We ran r²SCAN on Tl3Sm5 (No. 140) and found that its hydrostatic bulk modulus is 50.3 GPa.
We ran r²SCAN on Hf2O9As2 (No. 12) and found that its hydrostatic bulk modulus is 65.5 GPa.
When monoclinic Nb12O29 is calculated with r²SCAN, the hydrostatic bulk modulus is 169 GPa.
We ran r²SCAN on CoPdSn4 (P4/mmm) and found that its hydrostatic bulk modulus is 86.9 GPa.
When AgInSe2O8 (No. 12) is calculated with r²SCAN, the hydrostatic bulk modulus is 28.8 GPa.
When SnAgSbS4 (No. 74) is calculated with r²SCAN, the hydrostatic bulk modulus is 61.3 GPa.
When BiPtBa (No. 187) is calculated with r2SCAN+rVV10, the hydrostatic bulk modulus is 51.7 GPa.
We ran r²SCAN on Sc2BaGe3O10 (No. 11) and found that its hydrostatic bulk modulus is 88.8 GPa.
When ZnBa2Te2F2 (No. 115) is calculated with r2SCAN+rVV10, the hydrostatic bulk modulus is 45.3 GPa.
When RhY7Br12 (No. 148) is calculated with r2SCAN+rVV10, the hydrostatic bulk modulus is 17.9 GPa.
When Cu2PbSiS4 (No. 154) is calculated with r²SCAN, the hydrostatic bulk modulus is 60.7 GPa.
We ran r²SCAN on AlFe5Ta2B2 (No. 127) and found that its hydrostatic bulk modulus is 274 GPa.